With r²SCAN, we obtain for monoclinic BaSi<sub>2</sub>TeO<sub>8</sub> in #12 an elastic constant (C44) of 44.7 GPa, an elastic constant (C55) of 45.8 GPa, an elastic constant (C66) of 54.4 GPa, an elastic constant (C15) of -18.4 GPa, an elastic constant (C25) of -21.7 GPa and an elastic constant (C35) of -20.6 GPa. Calculations on Ca2Pt2Zn3Ga in Cm with r²SCAN yield an elastic constant (C44) of 43.4 GPa, an elastic constant (C55) of 24.2 GPa, an elastic constant (C66) of 27.7 GPa, an elastic constant (C15) of 3.0 GPa, an elastic constant (C25) of 5.7 GPa and an elastic constant (C35) of 4.7 GPa. With r²SCAN, we obtain for tetragonal HfGeO<sub>4</sub> in #141 an elastic constant (C11) of 394 GPa, an elastic constant (C12) of 84.1 GPa, an elastic constant (C13) of 149 GPa, an elastic constant (C33) of 466 GPa, an elastic constant (C44) of 95.7 GPa and an elastic constant (C66) of 42.8 GPa. Calculations on monoclinic CaBeB<sub>2</sub>O<sub>5</sub> in #14 with r²SCAN yield an elastic constant (C46) of 1.2 GPa. With r²SCAN, we obtain for monoclinic Er<sub>2</sub>Co<sub>3</sub>Si<sub>5</sub> in #15 an elastic constant (C11) of 292 GPa, an elastic constant (C12) of 116 GPa, an elastic constant (C13) of 71.5 GPa, an elastic constant (C22) of 263 GPa, an elastic constant (C23) of 96.6 GPa and an elastic constant (C33) of 259 GPa. Calculations on ZrTi4Mn in C2/m with r²SCAN yield an elastic constant (C11) of 225 GPa, an elastic constant (C12) of 86.3 GPa, an elastic constant (C13) of 81.2 GPa, an elastic constant (C22) of 211 GPa, an elastic constant (C23) of 73.2 GPa and an elastic constant (C33) of 212 GPa. Calculations on triclinic Sr<sub>5</sub>Ru<sub>2</sub>N<sub>7</sub> in #2 with r²SCAN yield an elastic constant (C45) of -5.0 GPa, an elastic constant (C46) of 0.5 GPa and an elastic constant (C56) of -4.5 GPa. With r2SCAN+U, we obtain for triclinic Cu<sub>2</sub>Co(AsO<sub>4</sub>)<sub>2</sub> in #2 an elastic constant (C45) of -8.7 GPa, an elastic constant (C46) of 8.2 GPa and an elastic constant (C56) of -13.8 GPa. With r²SCAN, we obtain for CeRh6Ge4 in P-6m2 an elastic constant (C11) of 295 GPa, an elastic constant (C12) of 126 GPa, an elastic constant (C13) of 147 GPa, an elastic constant (C33) of 271 GPa and an elastic constant (C44) of 89.9 GPa. With r2SCAN+rVV10, we obtain for C14H18MgO6 in P21/c an elastic constant (C11) of 27.1 GPa, an elastic constant (C12) of 9.9 GPa, an elastic constant (C13) of 4.3 GPa, an elastic constant (C22) of 55.6 GPa, an elastic constant (C23) of 10.2 GPa and an elastic constant (C33) of 13.9 GPa. Calculations on triclinic C<sub>29</sub>H<sub>33</sub>BNO<sub>2</sub>P in #1 with r2SCAN+rVV10 yield an elastic constant (C45) of 1.4 GPa, an elastic constant (C46) of -0.9 GPa and an elastic constant (C56) of -1.3 GPa. With r²SCAN, we obtain for W4Fe3 in P6/mmm an elastic constant (C11) of 400 GPa, an elastic constant (C12) of 259 GPa, an elastic constant (C13) of 122 GPa, an elastic constant (C33) of 500 GPa and an elastic constant (C44) of 94.1 GPa. Calculations on monoclinic Ba<sub>6</sub>Sb<sub>3</sub>P in #14 with r2SCAN+rVV10 yield an elastic constant (C44) of 11.2 GPa, an elastic constant (C55) of 5.8 GPa, an elastic constant (C66) of 13.4 GPa, an elastic constant (C15) of -0.4 GPa, an elastic constant (C25) of -1.9 GPa and an elastic constant (C35) of 1.5 GPa. With r2SCAN+rVV10, we obtain for Sc(NH3)Br3 in P-1 an elastic constant (C24) of -2.6 GPa, an elastic constant (C25) of -1.5 GPa, an elastic constant (C26) of 4.7 GPa, an elastic constant (C34) of -0.2 GPa, an elastic constant (C35) of -3.8 GPa and an elastic constant (C36) of 0.8 GPa. Calculations on monoclinic Ba<sub>2</sub>LaMoO<sub>6</sub> in #12 with r2SCAN+U yield an elastic constant (C44) of 26.0 GPa, an elastic constant (C55) of 67.0 GPa, an elastic constant (C66) of 27.0 GPa, an elastic constant (C15) of 15.6 GPa, an elastic constant (C25) of -18.9 GPa and an elastic constant (C35) of -16.8 GPa. With r2SCAN+U, we obtain for monoclinic InVSbO<sub>6</sub> in #15 an elastic constant (C46) of 4.6 GPa.